{"compound": "CrOCl", "space_group": "Pmmn", "system": "neutral O vacancy, 24-atom cell", "method": "optB88-vdW", "total spin moment per cell [μB]": 24, "maximum local spin moment [μB]": 2.854}
{"compound": "In4TeSe2S", "space_group": "No. 156", "system": "As-for-Se substitution (As_Se) (site 2 of 2), 25% As-doped", "method": "PBE+D3(BJ)", "remark": "doubtful", "total spin moment per cell [μB]": 0.137, "maximum local spin moment [μB]": 0.027}
{"compound": "CaLi4N2", "space_group": "No. 141", "system": "Mg-for-Li substitution (Mg_Li) (12-fold site), 6.25% Mg-doped", "method": "LDA", "remark": "doubtful", "total spin moment per cell [μB]": 0.000, "maximum local spin moment [μB]": 0.000}
{"compound": "SnCs2Se3", "space_group": "No. 12", "system": "Sr-for-Cs substitution (Sr_Cs) (7-fold site), 25% Sr-doped", "method": "rSCAN", "total spin moment per cell [μB]": 1, "maximum local spin moment [μB]": 0.215}
{"compound": "VHfO4", "space_group": "No. 31", "system": "Bi-for-vanadium substitution (Bi_V), 1-in-4 replacement", "method": "PBE+U", "total spin moment per cell [μB]": 2, "maximum local spin moment [μB]": 1.072}
{"compound": "MgSiO3", "space_group": "No. 12", "system": "N-for-O substitution (N_O) (site 3 of 3), 1-in-18 replacement", "method": "revPBE+D3(BJ)", "total spin moment per cell [μB]": 1, "maximum local spin moment [μB]": 0.903}
{"compound": "ZnMgO2", "space_group": "No. 156", "system": "neutral Zn vacancy (V_Zn) (site 2 of 2), 32-atom host supercell", "method": "PBE", "total spin moment per cell [μB]": 1.97, "maximum local spin moment [μB]": 0.352}
{"compound": "Ga2InYN4", "space_group": "No. 82", "system": "Ca-for-Y substitution (Ca_Y), 1-in-4 replacement", "method": "PBEsol", "total spin moment per cell [μB]": 1, "maximum local spin moment [μB]": 0.165}
{"compound": "In2GaAl2As5", "space_group": "Cm", "system": "Pb substituting for In (site 2 of 2), 1 in 6", "method": "r²SCAN+rVV10", "remark": "doubtful", "total spin moment per cell [μB]": 0.280, "maximum local spin moment [μB]": 0.035}
{"compound": "Lu2Y2La2O9", "space_group": "No. 156", "system": "Cl-for-O substitution (Cl_O) (next to 3 La and 1 Lu), 1-in-27 replacement", "method": "PBE", "total spin moment per cell [μB]": 1, "maximum local spin moment [μB]": 0.077}
{"compound": "Al2RuBiO6", "space_group": "No. 146", "system": "Mn-for-Al substitution (Mn_Al) (site 2 of 2), 12.5% Mn-doped", "method": "PBEsol", "total spin moment per cell [μB]": 5.989, "maximum local spin moment [μB]": 2.731}
{"compound": "GeSi2N4", "space_group": "No. 6", "system": "neutral N vacancy (V_N) (site 1 of 8), 28-atom host supercell", "method": "revPBE+D3(BJ)", "remark": "doubtful: the moment doesn't fit the electron count, so bands are partly filled on this k-mesh", "total spin moment per cell [μB]": 0.795, "maximum local spin moment [μB]": 0.127}
{"compound": "AlScN2", "space_group": "No. 123", "system": "neutral Al vacancy (V_Al), 32-atom host supercell", "method": "TPSS", "remark": "doubtful", "total spin moment per cell [μB]": 0.955}
{"compound": "InScSiGeO7", "space_group": "No. 1", "system": "P-for-O substitution (P_O) (site 2 of 7), 1-in-21 replacement", "method": "LDA", "total spin moment per cell [μB]": 1, "maximum local spin moment [μB]": 0.776}
{"compound": "C14 Laves phase Co2Ta", "system": "Fe-for-Co substitution (Fe_Co) (site 2 of 2), 12.5% Fe-doped", "method": "PBEsol", "remark": "doubtful", "total spin moment per cell [μB]": 1.95}
{"compound": "MnCs2Te2", "space_group": "No. 15", "system": "Ba-for-Cs substitution (Ba_Cs), 1-in-12 replacement", "method": "r2SCAN", "remark": "doubtful", "total spin moment per cell [μB]": 0.000, "maximum local spin moment [μB]": 4.345}
{"compound": "AuAlV2O7", "space_group": "C2", "system": "Mo substituting for V, 1 in 6", "method": "PBEsol", "total spin moment per cell [μB]": 1, "maximum local spin moment [μB]": 0.153}
{"compound": "β-Sn3N4", "system": "C-for-N substitution (C_N) (site 2 of 2), 1-in-16 replacement", "method": "PBE+D3(BJ)", "total spin moment per cell [μB]": 1.035, "maximum local spin moment [μB]": 0.652}
{"compound": "AgCsO", "space_group": "No. 139", "system": "P-for-O substitution (P_O), 1-in-12 replacement", "method": "PBEsol", "total spin moment per cell [μB]": 0.999, "maximum local spin moment [μB]": 0.270}
{"compound": "ZnCdS2", "space_group": "No. 160", "system": "neutral Zn vacancy (V_Zn), 28-atom host supercell", "method": "PBE", "remark": "doubtful", "total spin moment per cell [μB]": 0.359, "maximum local spin moment [μB]": 0.034}
{"compound": "MgCd2Zn3O6", "space_group": "R3", "system": "Cu substituting for Cd (site 2 of 2), 1 in 4", "method": "PBEsol", "total spin moment per cell [μB]": 1.013, "maximum local spin moment [μB]": 0.575}
{"compound": "NbTaK2O6", "space_group": "No. 6", "system": "P-for-O substitution (P_O) (site 5 of 6), 16.7% P-doped", "method": "LDA", "remark": "doubtful: the moment doesn't fit the electron count, so bands are partly filled on this k-mesh", "total spin moment per cell [μB]": 0.587, "maximum local spin moment [μB]": 0.231}
{"compound": "HfSSe", "space_group": "No. 156", "system": "Ta-for-Hf substitution (Ta_Hf), 1-in-9 replacement", "method": "PBE+D3(BJ)", "remark": "doubtful", "total spin moment per cell [μB]": 0.434, "maximum local spin moment [μB]": 0.120}
{"compound": "NbAlO4", "space_group": "No. 119", "system": "neutral Al on the Nb site (Al_Nb), 30-atom host supercell", "method": "r2SCAN", "total spin moment per cell [μB]": 2, "maximum local spin moment [μB]": 0.625}